Simulation summary

r2SCAN gives Sr2AgAu3Ge4 [P-4m2] an average net Bader charge per Sr atom of 1.44 e, an average net Bader charge per Ag atom of -0.23 e, an average net Bader charge per Au atom of -0.91 e and an average net Bader charge per Ge atom of 0.02 e.
r2SCAN predicts that ScPt2Ga [Cmcm] has an average net Bader charge per Sc atom of 1.71 e, an average net Bader charge per Pt atom of -1.11 e and an average net Bader charge per Ga atom of 0.50 e.
r2SCAN predicts that Ba2Pt4Zn5 [Fmmm] has an average net Bader charge per Ba atom of 1.31 e, an average net Bader charge per Pt atom of -1.08 e and an average net Bader charge per Zn atom of 0.34 e.
r2SCAN+rVV10 predicts that CrTa2Te6 [C2/m] has an average net Bader charge per Cr atom of 0.95 e, an average net Bader charge per Ta atom of 1.31 e and an average net Bader charge per Te atom of -0.60 e.
r2SCAN+U gives CrHfNbO6 [P4_2nm] an average net Bader charge per Cr atom of 1.93 e, an average net Bader charge per Hf atom of 2.74 e, an average net Bader charge per Nb atom of 2.91 e and an average net Bader charge per O atom of -1.26 e.
r2SCAN+U predicts that CuNbO3Cl [P-1] has an average net Bader charge per Cu atom of 1.22 e, an average net Bader charge per Nb atom of 2.79 e, an average net Bader charge per O atom of -1.13 e and an average net Bader charge per Cl atom of -0.61 e.
r2SCAN gives Mg5RhAu6 [Immm] an average net Bader charge per Mg atom of 1.63 e, an average net Bader charge per Rh atom of -0.32 e and an average net Bader charge per Au atom of -1.30 e.
r2SCAN+U gives Ba4Nb3VO12 [Im-3m] an average net Bader charge per Ba atom of 1.58 e, an average net Bader charge per Nb atom of 2.66 e, an average net Bader charge per V atom of 1.71 e and an average net Bader charge per O atom of -1.33 e.
r2SCAN+U predicts that Na2RaCoV2O8 [P-3] has an average net Bader charge per Na atom of 0.89 e, an average net Bader charge per Ra atom of 1.67 e, an average net Bader charge per Co atom of 1.49 e, an average net Bader charge per V atom of 2.23 e and an average net Bader charge per O atom of -1.18 e.
r2SCAN+rVV10 predicts that Fr4HgSb2 [R-3m] has an average net Bader charge per Fr atom of 0.69 e, an average net Bader charge per Hg atom of -0.49 e and an average net Bader charge per Sb atom of -1.13 e.
r2SCAN predicts that Sc3Ni2Ga [P4/mmm] has an average net Bader charge per Sc atom of 1.47 e, an average net Bader charge per Ni atom of -1.55 e and an average net Bader charge per Ga atom of -1.31 e.
r2SCAN+rVV10 gives Rb2MoS4 [Pnma] an average net Bader charge per Rb atom of 0.84 e, an average net Bader charge per Mo atom of 1.62 e and an average net Bader charge per S atom of -0.82 e.